Compound; Symmetry; Case; experimental value; Method; Remark; Result
Al3GaTe10; Cm; -; -; TM; doubtful: it includes the strain energy of another functional's geometry; ΔH_mix relative to Ga2Te5 (Cmc21) and Al2Te5 (Cmc21) -0.186 meV/atom
ZrCo2Al; Fm-3m, No. 225; lead substitutional on aluminum (Pb_Al), 1/8 substitution; -; PET-OMat-S (machine-learned potential); -; substitutional energy 2.0 eV
ZrIrP; Pnma; S substituting for P, 1 in 8; -; r2SCAN meta-GGA; -; "length of lattice vector a 6.562 angstrom; unit-cell edge length b 3.823 angstrom; length of lattice vector c 7.399 angstrom; mean distance between the dopant and its 9 nearest neighbours 2.662 angstrom; change in average atomic volume 0.601 %"
Mg3SeTe2; Cm, No. 8; -; -; GW (G0W0 from r2SCAN); -; calculated E_g 3.8 eV
GaAl5; P-6m2, No. 187; -; -; HSE06 hybrid DFT; doubtful; average DOS within approximately ±0.2 eV of the Fermi level 0.373 states/eV per atom
Rh3CoGa4(110) slab; P4/mmm, No. 123; 10.5-Å-thick slab; -; r2SCAN meta-GGA; doubtful; "average DOS within approximately ±0.2 eV of the Fermi level 0.385 states/eV per atom; spin polarisation of the electronic states near the Fermi level -8.60 %; maximum local spin moment 1.123 μ_B"
Sc4IrCu2Al(10-10) slab; R-3m, No. 166; 4.0-Å-thick slab; -; HSE06 hybrid DFT; -; workfunction 3.2 eV
rutile TiO2; P42/mnm; Ni substituting for Ti, 1 in 16; -; DFT (PBEsol); -; substitutional energy 7.9 eV
RhCoZnSn; F-43m, No. 216; -; -; HSE06 hybrid DFT; doubtful; "G_VRH 48.99 GPa; aggregate Young's modulus Y (VRH) 131.7 GPa; elastic stiffness c11 176.8 GPa; elastic stiffness c12 123.4 GPa; elastic stiffness c44 73.51 GPa; Poisson's ratio (Voigt–Reuss–Hill average) 0.344"
Ca7ZnRu2O12; R32, No. 155; -; -; r2SCAN meta-GGA; -; "spin polarisation of the electronic states near the Fermi level -98.58 %; maximum local spin moment 1.468 μ_B; ΔH_mix relative to Ca4RuO6 (R-3c) and Zn4RuO6 (R-3c) -22.58 meV/atom"
BaPtAl6; P4/mmm, No. 123; neutral vacant aluminum site (Va_Al) (9-fold site), 32-atom cell, μ_i = μ_i(pure element); -; PET-MAD-S 1.6 (machine-learned potential); -; formation energy E_f 2.2 eV
CsRb2Ag3Bi2; R-3m, No. 166; -; -; HSE06 hybrid DFT; -; "G_VRH 7.96 GPa; aggregate Young's modulus Y (VRH) 20.42 GPa; elastic stiffness c11 26.11 GPa; elastic stiffness c12 9.12 GPa; elastic stiffness c13 10.66 GPa; elastic stiffness c33 28.01 GPa"
La2Ti2O7; C2/m; (110) surface, 17.3 Å film; bulk La2Ti2O7 (P21): optical gap = 4.0 eV; vdW-DF-cx; -; calculated E_g 3.9 eV
MgHg2Se3; Imm2; -; -; SevenNet-l3i5 (machine-learned potential); -; mean atomic volume 30 Å^3/atom
Zr4V2C3N3; P3m1, No. 156; -; -; r2SCAN meta-GGA; doubtful; "average DOS within approximately ±0.4 eV of the Fermi level 0.406 states/eV per atom; spin polarisation of the electronic states near the Fermi level 16.74 %; maximum local spin moment 1.586 μ_B"
Mn2Ga2Si; P-3m1, No. 164; -; -; PBEsol+DMFT; -; "largest local d moment surviving at long times in the paramagnet 1.701 μ_B; max. d-shell μ_inst 2.489 μ_B; quasiparticle mass enhancement 1/Z 3.730"